Calculated properties

- N occupying the oxygen site in underdense a-InGaZnO₄ (ρ = 4.75 g cm⁻³), nearest neighbors of the original O atom: Ga (1.88 Å), Zn (2.01 Å), In (2.26 Å), In (2.45 Å): DD-PBE0 (remark: a learned potential made the glass; not checked against measurements, and a related check on crystals missed; a single hole may be bound too weakly; one site in one model) (0/+1) level's depth below the conduction band minimum 1.06 eV, (−1/0) level's depth below the conduction band minimum 1.61 eV, (0/+1) level relative to the valence band maximum 3.04 eV, (−1/0) level relative to the valence band maximum 2.49 eV
- oxygen vacancy (V_O) close to the interface between amorphous HfO₂ and amorphous In₂O₃, 0.6 Å into the amorphous In2O3 from interface 1, total charge +2, reaction: H in the O vacancy + H on a nearby anion → the vacancy + H2: r2SCAN + harmonic transition-state theory (remark: one path at one site in one model; the reactants have a lower arrangement; only H's modes are counted; no tunnelling; not checked against measurements) hydrogen-to-deuterium isotope effect on the forward reaction rate at 125 °C 2.7, hydrogen-to-deuterium isotope effect on the forward reaction rate at 400 °C 2.0
- V_O with added F near the a-Al₂O₃/a-InGaZnO₄ interface, a-InGaZnO₄ side of interface 1, d = 0.2 Å: HISS (remark: one site in one model; a lower structure may be missing; not checked against measurements) energy required to remove the F atom to a free atom, with the Fermi level at the VBM of amorphous InGaZnO₄ 2.21 eV, detachment energy of fluorine as a free atom when the Fermi level lies at midgap of amorphous InGaZnO₄ 3.99 eV
- non-crystalline In–Ga–Zn oxide with [In]:[Ga]:[Zn] = 5:1:6, Zn atom (neighbours O at 1.94, 1.97 and 2.07 Å; H at 1.67 Å; nearest metal Zn at 2.65 Å; 1.67 Å from the defect) at interstitial H (charge 0; as H on metal; nearest metals Zn at 1.7 Å, Zn at 1.7 Å, In at 3.0 Å, Ga at 3.3 Å and Zn at 3.7 Å): HSE06 on r2SCAN geometries (remark: a learned potential made the glass; the structure isn't a minimum in HSE06; the isotropic part lacks core polarization; this form is never the stable one in HSE06) ⁶⁷Zn Fermi contact coupling constant 1.5 MHz, smallest-magnitude principal component of the zinc-67 hyperfine interaction -1.8 MHz, principal ⁶⁷Zn HFCC (middle in magnitude) -13.6 MHz, largest-magnitude principal value of the ⁶⁷Zn hyperfine tensor 20.0 MHz
- monoclinic HfO2 (P21/c), interstitial Si: r2SCAN with HSE06 band edges (remark: a further charge may be stable; a lower state may be missing) highest stable charge state 4 e, lowest charge state that is stable 0.00 e
- all-amorphous Al₂O₃-on-In₃GaZn₂O₈ stack, Al atom (bonded to 4 O at 1.72 to 1.84 Å; 2.1 Å from the defect's centre; 1.9 Å into the amorphous Al2O3 from the interface) at an O vacancy (charge 0; 0.1 Å into the amorphous In3GaZn2O8 from the interface) in a stack: HSE06 ΔSCF (remark: atoms' shifts narrowly missed their lab check; one small model of the interface; not converged with the cell's size; the frozen core made Al's shifts 12% off in test molecules) ΔEB(Al 2p) relative to the same atom in the defect-free system 0.49 eV
- LaNiO₃/t-PbZr₀.₅Ti₀.₅O₃ (P4mm)/LaNiO₃ (001) junction with NiO₂-terminated electrodes at zero bias (short circuit), 17 cation planes thick, ending in PbO, ordered alloy, cubic perovskite LaNiO3 strained to fit the film, abrupt single-domain model: spin-polarized r2SCAN+rVV10 on geometries relaxed without spin (remark: the same calculation in r2SCAN+rVV10 missed its lab check; the electrode is strained by up to 5.1%; sensitive to spin; carriers spilled into the film in r2SCAN+rVV10, so barriers and fields reflect a pinned band edge, not the interface; includes any change in the interface's bonding) n-type SBH difference between polarization states (away from minus toward the electrode) 1.22 eV
- a 6-atom W cluster on bare AlN(10-10), unreacted with the surface: r2SCAN+rVV10 (remark: this method missed its lab check; a larger cell may hold a lower, longer shape; the flat form isn't level) energy of the heaped or upright form less the flat-lying form 0.55 eV
- polar Pca2₁ phase of Hf₀.₅Zr₀.₅O₂ with 6.25 cat.% Zn and compensating vacancies on 3.12% of O sites, zero stress, single Hf₁₅Zr₁₅Zn₂O₆₂ SQS, homogeneous polarization switching via the tetragonal phase: r2SCAN (remark: the same calculation in r2SCAN+rVV10 missed its lab check; real films switch at far lower fields) ideal coercive field from the steepest point of the switching energy profile, forward 10.6 MV/cm, Ec (intrinsic, max. path slope, backward) 8.1 MV/cm
- aqueous-phase silicon–germanium bond oxidation of Si(OSiH₃)₃-GeH₃ (a model cluster for SiGe covered by its native oxide) with peracetic acid as the oxidizer, 1 M etchant, +3 explicit H2O, multi-step oxidation: PBE0-D3(BJ)/SMD//B3LYP-D4 (remark: this method missed its lab check; ωB97M-V's barriers for Ge and SiGe are far above those from measured etch rates) effective activation Gibbs energy at 25 °C (maximum rise above the lowest preceding minimum, reactants included) 76.8 kJ mol⁻¹, log₁₀(k_TST/s⁻¹) per bond (25 °C, [etchant] = 1 M) -0.7
- α-AlF₃(011̄2) with one extra AlF₃ formula unit, reaction Al(HCOO)2* + F* + HCOOH(g) → Al(HCOO)3* + HF(g) at the added Al atom (originally bonded to 5 F), surface area of 1.92 nm² per cell: rev-vdW-DF2//r2SCAN+rVV10 (remark: not checked against measurements; a state may be metastable) ΔE_uptake of the ligand 0.38 eV
- (112̄0)-oriented 180° domain wall in GaN with the wurtzite structure, armchair inversion domain boundary, -2% biaxial strain perpendicular to the c axis: PBEsol (remark: not checked against measurements) domain wall energy density 419.7 mJ/m², Ea for one-step motion of the whole domain wall, per unit area 358.5 mJ/m², ΔP across the domain wall 284.2 μC cm⁻²
- hydrogen-passivated silicon (001) surface with 2×1 periodicity, reaction Si3H8(g) + H* → SiH3* + Si2H6(g) (exchange with a surface group; the molecule's Si atom gives one of its own H atoms to the leaving group, and takes the surface's) at a surface Ge atom next to Si, A = 2.36 nm² per surface cell: r2SCAN+rVV10 lower bound on the imaginary mode frequency at the first-order saddle point 68 cm-1
- orthorhombic dimolybdenum carbide (Pbcn, no. 60), vacancy-mediated migration of Co, Mo-site substitution plus Mo vacancy, a < c < b cell convention: RPBE on r2SCAN geometries m_Co, lowest-energy state 0.0 μB
- a-SiO₂, reaction Si-O + H2O → Si-OH + H-O of one molecule with one Si-O bond, scissile bond of 1.65 Å chosen to give a low-energy product, attacked Si center 4-fold coordinated by O, departing O 2-fold by Si with a bond angle of 157°: transition-state theory on r2SCAN+rVV10 (remark: not checked against measurements; a learned potential made the glass; may be several orders of magnitude too high; no tunnelling or back reaction) log10(k/s⁻¹) at 25 °C, with the molecule already next to the bond 6.6, log10 per-bond rate (s⁻¹, equilibrated with 1 bar of gas, 25 °C) -1.4
- a-BN (sp²), one HF molecule, at the migration bottleneck of one glass model, inside a ring with 9 B and 9 N members, centred 2.15 Å from the nearest atom before gas insertion, tightest contact 1.45 Å from guest H to host N: r2SCAN+rVV10 (remark: the glass is a bond-switching model; for the intact gas, which may also react with the glass) hop length 3.4 angstrom, largest shift in position of a glass atom from before to after the hop 0.3 angstrom, activation energy for that single hop out of the shallower well (coarser computational settings) 0.43 eV, activation energy for that single hop out of the deeper well (coarser computational settings) 0.46 eV
- amorphous gallium zinc oxide with an atomic Ga:Zn ratio of 5:1, Ga atom (bonded to 4 O; 3.17 Å from the defect) at interstitial H (charge +1; as a hydroxyl; nearest metals Ga at 2.4 Å, Zn at 2.4 Å, Ga at 2.6 Å, Ga at 3.1 Å and Ga at 3.2 Å): r2SCAN (remark: such values missed their lab check; a learned potential made the glass) quadrupole interaction constant C_Q of the ⁷¹Ga nucleus -23.2 MHz, electric field gradient asymmetry parameter 0.86
- otherwise H-covered Si(110), band of the symmetric C-H stretch of CH3 bonded to Si (one mode per cell) at the reacting site before the step SiH2CH3* → SiH* + CH4(g) (at two bonded surface atoms (Si-SiH2CH3 and Si-H)), 1.3 nm² cell: PBEsol (remark: not checked against measurements; rough, from few k-points) integrated IR absorption intensity per cell, summed over both in-plane polarisations 1.9 km/mol
- hydroxylated α-Al₂O₃(0001) with 15.3 bridging OH/nm², reaction (O)2AlEt* + H2O → (O)2Al(OH)* + C2H6 (co-reactant's ligand exchange; following O-H* + AlEt3 → O-AlEt2* + C2H6 and then O-H* + O-AlEt2* → (O)2AlEt* + C2H6; the grafted Al is bonded to one Al, two O and one OH of the surface), A = 1.37 nm² per surface cell: RPBE//r2SCAN+rVV10 (remark: not checked against measurements) E_ads of the unreacted molecule (negative = bound) -0.27 eV, energy change on going from the separated reactants to the separated products -0.95 eV, ΔE_rxn from the separated reactants to the separated products, at the most favourable site found -1.49 eV, reaction energy from separated reactants to adsorbed products, before desorption -0.81 eV, desorption energy of the volatile product -0.14 eV
- 4H-silicon carbide (P6₃mc, no. 186), Bᵢ, net spin moment: 0 μB for charge +1, 1 μB for charge 0, metastable defect configuration for charge +1: HISS (remark: one charge is never the lowest (negative U); such values missed their lab check) luminescence band width at 0 K for capture of an electron by the defect with charge +1 0.40 eV, emission bandwidth at 0 K for hole capture by a center of charge 0 0.47 eV
- the reaction ScI3* + AlH2* → AlH2I* + ScI2* on Al/Sc-terminated Al3Sc(111): optB88-vdW//rev-vdW-DF2 (remark: this method puts whole depositions too far uphill) reaction energy with each species adsorbed separately 1.14 eV
- orthorhombic BaIrIn₄ (Pmma, no. 51), relaxed using the r2SCAN functional, b the shortest axis and a the longest: r2SCAN + Boltzmann transport with a constant mean free path (remark: not checked against measurements) orbital contribution to the transverse MR ratio (3-axis avg., B·λ = 100 T·nm) 2.0 %, orbital contribution to the transverse MR ratio (3-axis avg., B·λ = 1000 T·nm) 63 %, orbital Δρ∥/ρ0 averaged over three axes at Bℓ = 100 T·nm 0.51 %, orbital Δρ∥/ρ0 averaged over three axes at Bℓ = 1000 T·nm 10 %
- amorphous Si3N4 with 4.3 F and 4.3 NH per nm², reaction F* + aniline → NHPh* + HF, 1.16 nm² cell, gas at 10 Pa: transition-state theory on ωB97M-V//r2SCAN+rVV10 (remark: r2SCAN+rVV10 missed its lab check on sticking probabilities; its edge-sharing tetrahedra may be unusually reactive; one patch of a glass that a learned potential made; the slab has a lower form; with estimated vibrations) log10 of the net turnover frequency in s⁻¹ at 150 °C, neglecting competing reactions -9.2, log10 of the net turnover frequency in s⁻¹ at 250 °C, neglecting competing reactions -7.7, log10 of the net turnover frequency in s⁻¹ at 350 °C, neglecting competing reactions -6.7, log10 of the net turnover frequency in s⁻¹ at 450 °C, neglecting competing reactions -5.9
- zinc oxide, Cu_Zn-Hᵢ complex, charge 0, atom: O with 3 Zn at 1.94 Å and 1 Cu at 2.28 Å, 2.3 Å from the defect: r2SCAN ΔSCF (remark: such values missed their lab check) ΔEB(O 1s) relative to the perfect crystal -0.61 eV, O 1s BE shift due to initial-state effects, relative to the perfect lattice -0.44 eV, core-hole screening component of the oxygen 1s XPS chemical shift vs. the defect-free crystal -0.17 eV